Rh8Cu (I4/mmm), (110) surface, 11.3 Å film; HSEsol; average DOS within approximately ±0.2 eV of the Fermi level 0.962 states/eV per atom
Au1 Sr2 (I4/mcm), neutral $\mathrm{Sr_{Au}}$, 24-atom cell; HSE12s; average DOS within approximately ±0.4 eV of the Fermi level 0.723 states/eV per atom
Cu1 Ni2 Ru1 (P$\bar{6}$m2), neutral $\mathrm{V_{Ru}}$, 36-atom cell; HISS; average DOS within approximately ±0.4 eV of the Fermi level 0.580 states/eV per atom
In1 Mg2 Pt1 Sr1 (100) surface (I4mm), 10.9 Å film; DFT-LDA (remark: doubtful: it includes the strain energy of another functional's geometry); surface energy σ 1.02 J m-2
Ba6 N6 O1 Os1 Ru1 (R3); r2SCAN+D3(BJ) (remark: doubtful: the cell isn't fully relaxed); total magnetic moment per atom 0.27 μB/atom
Ag3 Co1 Cu2 (C2/m); r2SCAN meta-GGA; total magnetic moment per atom 0.32 μB/atom
S5 Sn4 (I4/m), neutral $\mathrm{V_{Sn}}$, 36-atom cell; DFT (PBEsol); average DOS within approximately ±0.4 eV of the Fermi level 0.375 states/eV per atom
Ag6 Au7 (R$\bar{3}$m); r2SCAN meta-GGA; a-axis length 5.476 Å; lattice constant c 27.90 Å; mass per unit volume 13.93 g/cm³; mean nearest-neighbour (NN) spacing 2.782 Å; closest atom–atom distance 2.714 Å
As1 Sb3 Te3 (C2/m), neutral $\mathrm{V_{Sb}}$ (site 1 of 3), 42-atom cell, from the pure elements; HSE06+D3(BJ) (remark: doubtful: it includes the strain energy of another functional's geometry); formation energy 1.91 eV
Mg2 N3 Ta1 (110) surface (C2/c), 9.9 Å film; r2SCAN+SOC; electron affinity 2.13 eV
F6 Hg1 Rh1 (R$\bar{3}$), neutral $\mathrm{Rh_{i}}$, 32-atom cell, from the pure elements; DFT (PBEsol); formation energy 0.04 eV
Ag3 Au4 In2 (C2/m); TM (remark: doubtful: it includes the strain energy of another functional's geometry); E$_{form}$ -0.14 eV/atom
Ru2 W1 Zn1 (110) surface (Fm$\bar{3}$m), 8.6 Å film; r2SCAN+SOC; average DOS within approximately ±0.2 eV of the Fermi level 0.577 states/eV per atom
Ir1 La2 Mg1 O6, film, in (010) orientation,, about 8 Å thick, with Se for the outermost O; HSE06 hybrid DFT; average DOS within approximately ±0.2 eV of the Fermi level 0.099 states/eV per atom; spin polarisation near the Fermi level 100 %; highest spin magnetic moment among all atomic sites 0.223 μ_B
Ni1 Sr3 (P6$_{3}$22); vdW-DF3-opt1; cell volume per atom 38.3 A^3/atom
C1 Co1 La1 (P4$_{2}$/mmc); r2SCAN-L (remark: doubtful: the k-mesh, or the interpolation on it, may be too coarse); average DOS within approximately ±0.4 eV of the Fermi level 0.685 states/eV per atom
Ge3 Ni2 Zr2 (110) surface (Cmcm), 7.6 Å film; MACE-MPA-0 (machine-learned potential); surface energy σ 1.71 J m-2
As5 Sb3 Se12 (Pm); PET-OMat-S+D3(BJ) (machine-learned potential); Voigt–Reuss–Hill shear modulus 10.31 GPa; Young's modulus E in the Hill approximation 27.47 GPa; maximum zone-centre vibrational frequency of the computational cell 251.4 cm^-1; mixing energy relative to Sb$_{2}$Se$_{3}$ and As$_{2}$Se$_{3}$ in the Pnma structure 12.01 meV atom⁻¹; ν (Hill average) 0.333
ordered Cd$_{0.6}$Hg$_{0.4}$Te (100) surface (Imm2), 9.2 Å film; HSE06 hybrid DFT; mean nearest-neighbour (NN) spacing 2.781 Å; distance between the top and bottom atomic planes of the slab 7.466 Å; closest atom–atom distance 2.768 Å
Li2PdSb (F-43m), neutral Pd-on-Li antisite (next to 4 Li and 4 Pd), 32-atom cell, from the pure elements; r2SCAN meta-GGA; formation energy 0.97 eV
Pd7 Pt2 (11$\bar{2}$0) surface (P$\bar{3}$1m), 9.5 Å film; HSE06 hybrid DFT; calculated bandgap energy 0.00 eV
MgCu2In (Fm-3m); PET-OMat-S (machine-learned potential); E$_{form}$ -0.08 eV/atom
Ba1 Ge1 Mg1 (P2$_{1}$3); mBEEF (remark: doubtful: it includes the strain energy of another functional's geometry); E$_{form}$ -0.50 eV/atom
Hf1 Pd4 Si4 W3 (Pm); SevenNet-0 (machine-learned potential); Debye temperature from elastic constants 231.6 K